Computed values

## rhombohedral ordered HgSe0.5Te0.5 (space group R-3m, No. 166), with the lattice vectors of Pb2SeTe
DFT-LDA results
density of states within about 0.2 eV of the Fermi level: 0.686 states/eV per atom
mean Fermi velocity: 4.500 10⁵ m/s

## Cd4S3Se (space group C2/m), -1.5% biaxial strain in the (001) plane, other dimensions held
PBE+D3 results
density of states within about 0.2 eV of the Fermi level: 0.061 states/eV per atom

## NiAgSn2Al2 (space group P-6m2), on the lattice of SbAgSn2Al2
DFT (PBE) results
remark: doubtful
density of states within about 0.2 eV of the Fermi level: 0.556 states/eV per atom

## tetragonal Fe2CoNi5 (space group P4/mmm, No. 123)
PW91 results
density of states within about 0.2 eV of the Fermi level: 0.545 states/eV per atom
spin polarisation near the Fermi level: -48.26 %
largest spin moment on one atom: 2.966 μB